## Se4Ta (P4/mcc)
WC results
E_form: -0.54 eV per atom

## ClP2SrTa (Ima2)
GGA-PBEsol results
E_form: -0.96 eV per atom